{"compound": "cubic Tb3ScS6", "space_group": "Ia-3", "method": "hybrid DFT (HSE06)", "remark": "4f levels left out", "theoretical electronic band gap [eV]": 2.95}
{"compound": "monoclinic Sr4Ta4O13(O2)", "space_group": "Cm", "method": "hybrid DFT (HSE06)", "theoretical electronic band gap [eV]": 4.08}
{"compound": "orthorhombic Ca7Bi2SiO6", "space_group": "Cmcm", "method": "hybrid DFT (HSE06)", "theoretical electronic band gap [eV]": 1.94}
{"compound": "triclinic Ti8Ge15WO48", "space_group": "P1", "method": "hybrid DFT (HSE06)", "theoretical electronic band gap [eV]": 1.63}
{"compound": "orthorhombic MgHg8Zn3S12", "space_group": "Fmm2", "method": "hybrid DFT (HSE06)", "theoretical electronic band gap [eV]": 1.21}
{"compound": "triclinic AgTa2F12", "space_group": "P-1", "method": "hybrid DFT (HSE06)", "theoretical electronic band gap [eV]": 3.19}
{"compound": "LuYMg2O4F2", "space_group": "R3m", "method": "HSE06+D3", "theoretical electronic band gap [eV]": 5.32}
{"compound": "TlZn6Be6AuS14", "space_group": "R3", "method": "r2SCANh", "theoretical electronic band gap [eV]": 1.88}
{"compound": "tetragonal Ag4AlTe2I3", "space_group": "I-4m2", "method": "hybrid DFT (HSE06)", "theoretical electronic band gap [eV]": 1.68}
{"compound": "trigonal Mg3Ta4O12F2", "space_group": "P3", "method": "hybrid DFT (HSE06)", "theoretical electronic band gap [eV]": 5.13}
{"compound": "Y3Ga3Ti2O12", "space_group": "Ia-3d", "method": "DFT (r2SCAN)", "theoretical electronic band gap [eV]": 0.46}
{"compound": "monoclinic SrCa2GeS4", "space_group": "Cm", "method": "DFT (r2SCAN)", "theoretical electronic band gap [eV]": 1.42}